Calculated properties

Formula; Space group; System; Method; Remark; Result
Ga₂O₃ in the amorphous phase; -; "Ga atom (neighbours O at 1.87, 1.88, 1.93, 1.98 and 2.02 Å; nearest metal Ga at 2.82 Å; 2.64 Å from the defect) at interstitial H (charge +1; as a hydroxyl; nearest metals Ga at 2.5 Å, Ga at 2.6 Å, Ga at 2.9 Å, Ga at 3.0 Å and Ga at 3.3 Å)"; r2SCAN; "such values missed their lab check; a learned potential made the glass"; "quadrupole coupling C_Q of ⁷¹Ga -13.5 MHz; field-gradient asymmetry η 0.09"
InGaZnO₄ in the amorphous phase; -; O atom (bonded to 2 In, 1 Ga and 1 Zn at 1.94 to 2.19 Å), quenched structure 5, no defects; r2SCAN; "such values missed their lab check; a learned potential made the glass"; "quadrupole coupling C_Q of ¹⁷O 2.10 MHz; field-gradient asymmetry η 0.40"
B3 (zinc blende) AlN with compensating vacancy fractions of 4.17% on the cation site and 4.17% on the N site; -; σ = 0, Al₄₆N₄₆ supercell; r²SCAN+rVV10; -; "effective coordination number of Al 3.8; mean bond length of Al 1.881 Å; effective coordination number of N 3.9; mean bond length of N 1.881 Å"
CpH(ads) → Cp(ads) + H(ads) on Rh(111); -; -; RPBE//rev-vdW-DF2; -; "activation barrier from the adsorbed reactant 0.36 eV; energy of the transition state relative to the gas-phase reactant -0.44 eV"
adsorbate-free Si(001)-(2×1) strained biaxially by +3.0% in the surface plane; -; reaction In (adatom) + Si (top layer) → In (top layer) + Si (adatom) (incorporation of an adatom), slab model with a 2.51 nm² lateral cell; HSE06-D3(BJ)//r²SCAN+rVV10; "not checked against measurements; a bare dimer is flat rather than buckled in some state; its electronic state is in doubt; on this stretched face a flat dimer may be lower"; incorporation energy (negative if favourable) 0.43 eV
the aqueous cleavage of the Si-Si bond of Si(OH)3-SiH3 (a cluster model of silicon) by HF with HCl; -; 3 further explicit waters, etchant at 1 mol/L, its parts already together, associative path; ωB97M-V/SMD//B3LYP-D4; "this method missed its lab check; the change with temperature is unreliable"; "Gibbs energy barrier at 80 °C (largest rise from the reactants or any minimum reached first) 99.7 kJ/mol; log10 of the Eyring rate per bond in s⁻¹ (80 °C, 1 mol/L of preassociated etchant) -1.9"
H_i defect in amorphous In-Ga-Zn oxide, cation ratio In:Ga:Zn = 3:1:1; -; sample #7, 168 atoms; r²SCAN + transition-state theory; "a learned potential made the glass; the activation energy is too high, to judge by measurements"; "log10 of the defect's diffusivity in cm²/s (charge +1, at 100 °C) -17.7; log10 of the defect's diffusivity in cm²/s (charge +1, at 200 °C) -14.2; log10 of the defect's diffusivity in cm²/s (charge +1, at 300 °C) -12.0; log10 of the defect's diffusivity in cm²/s (charge +1, at 400 °C) -10.4"
gas-phase reaction Pt(acac)2 + H2 → PtH(acac) + Hacac; -; acac: acetylacetonato; r²SCAN-D4//PBE0-D3(BJ); not checked against measurements; reaction enthalpy at 298 K 176.4 kJ/mol
Cu2O; Pn-3m; Bi on Cu's site; HSE06; spin-orbit coupling matters here, and is left out; "transition level above valence band (+1/0) 0.69 eV; transition level below conduction band (+1/0) 1.35 eV"
an extra Ga atom in amorphous W2N; -; relaxed from the largest voids, mean over sites; r2SCAN; a learned potential made the glass; "Bader charge of Ga (at rest) 0.33 e; Bader volume of Ga (at rest) 13.0 Å³; magnetic moment of Ga (at rest) 0.0 μB; distance from Ga to its nearest atom (at rest) 2.07 Å"
P substituting for Si at the (114)[1-10] symmetric tilt grain boundary in C11b MoSi2; -; one solute atom per 0.81 nm²; RPBE; "not checked against measurements; the fracture surfaces are metastable"; Rice-Wang change in the work of separation per solute atom (negative if embrittling) (solute left where the cleavage finds it) -0.30 eV
ZrCuGa; P63/mmc; -; RPBE; "not checked against measurements; the lattice has imaginary phonons at 295 K in one or more functionals"; "ballistic conductance per area (across the (0001) plane) 0.755 ×10¹⁵ S/m²; ballistic conductance per area (across the (10-10) plane) 0.603 ×10¹⁵ S/m²; ballistic conductance per area (across the (11-20) plane) 0.616 ×10¹⁵ S/m²; ballistic conductance per area (across the (10-11) plane) 0.696 ×10¹⁵ S/m²; ballistic conductance per area (mean over all planes) 0.698 ×10¹⁵ S/m²"
a-SiO₂/a-InGaZnO₄ stack (model 2); -; "O atom (bonded to 2 Si at 1.59 to 1.62 Å with an angle of 133°; 4.9 Å from the defect's centre; 4.7 Å into the amorphous SiO2 from the interface) at an O vacancy (charge 0; 4.4 Å into the amorphous SiO2 from the interface) in a stack"; HSE06; one small model of the interface; intrinsic-atomic-orbital (IAO) charge of O (ground state) -0.93 e
Co at a (112̄2)[11̄00] STGB in hcp Ru; -; 1.06 solute atoms/nm²; RPBE; the same calculation in r2SCAN missed its lab check; segregation energy from its most stable site in bulk Ru (negative if bound) (most stable site) -0.10 eV
amorphous In-Ga-Zn oxide (In:Ga:Zn = 1:1:2); -; "Zn atom (bonded to 5 O; 3.48 Å from the defect) at an O vacancy (charge +2; the missing O was bonded to 2 In and 2 Zn; nearest metals Zn at 1.7 Å, In at 2.6 Å, Ga at 3.0 Å, Zn at 3.1 Å and Zn at 3.2 Å)"; HSE06 on r²SCAN geometries; "such values missed their lab check; a learned potential made the glass; includes a lasting rearrangement of the glass"; quadrupole coupling C_Q of ⁶⁷Zn 36.0 MHz
gaseous HfCpH3; -; name: (cyclopentadienyl)trihydridohafnium; binary-encounter-Bethe (BEB) theory on Hartree-Fock orbitals with an ωB97M-V threshold; "not checked against measurements; Hartree-Fock's electronic state may differ from DFT's"; "total electron-impact ionization cross section at 10 eV 0.0676 Å²; total electron-impact ionization cross section at 12 eV 1.05 Å²; total electron-impact ionization cross section at 15 eV 3.11 Å²; total electron-impact ionization cross section at 20 eV 6.67 Å²; total electron-impact ionization cross section at 30 eV 11.6 Å²; total electron-impact ionization cross section at 50 eV 15.3 Å²"